{"formula": "In2SeS", "sg": "No. 156", "case": "nanosheet, 3-layer slab", "xc": "PBEsol+D3(BJ)", "remark": "doubtful", "VBM depth below vacuum [eV]": 5.9}
{"formula": "Ge", "sg": "No. 206", "case": "(110) slab, film thickness: 5.0 Å, termination: H", "xc": "GGA-PBE", "theoretical smallest direct gap [eV]": 1.427}
{"formula": "NbN", "sg": "No. 109", "case": "(110) slab, 6.1 Å thick film", "xc": "BLYP", "EA [eV]": 2.1}
{"formula": "Zn5S4Te", "sg": "I-4m2", "case": "(100) surface, 7.7 Å film", "xc": "PET-OMat-S (machine-learned potential)", "surface energy per unit area [J/m²]": 0.3}